[DFT (r2SCAN)] Pt7OsRu8VSc15 (20-25) surface [R3m]: surface energy per unit area = 2.06 J m-2
[DFT (r2SCAN)] gadolinium yttrium iron oxide GdYFe2O6 [Pmc21], (001) surface: surface energy per unit area = 1.29 J m-2
[DFT (r2SCAN)] barium calcium magnesium hydride Ba4CaMgH12 [P-3m1], (10-12) surface: surface energy per unit area = 0.45 J m-2
[DFT (r2SCAN)] Al2HfO5 [Pbam], (110) surface (remark: may be polar): surface energy per unit area = 2.07 J m-2
[DFT (r2SCAN)] Zr-Pt compound ZrPt [Cmcm], (131) surface: surface energy per unit area = 1.91 J m-2
[r2SCAN+rVV10] Rh3SbTe2 (100) surface [Cmcm]: surface energy per unit area = 0.74 J m-2
[DFT (r2SCAN)] scandium tantalum germanide ScTaGe [P-62m], (11-20) surface: surface energy per unit area = 1.89 J m-2
[r2SCAN+rVV10] alpha-diplatinum silicide (213) surface: surface energy per unit area = 1.84 J m-2
[DFT (r2SCAN)] Y3Pt4 [R-3], (14-50) surface: surface energy per unit area = 1.23 J m-2
[DFT (r2SCAN)] MnSrSiO5 (110) surface [P-1]: surface energy per unit area = 0.71 J m-2
[DFT (r2SCAN)] MoLa15O16Se4S8 (102) surface [Pmm2] (remark: may be polar): surface energy per unit area = 0.74 J m-2
[DFT (r2SCAN)] Mg-Pt compound Mg3Pt [P63/mmc], (11-20) surface: surface energy per unit area = 1.02 J m-2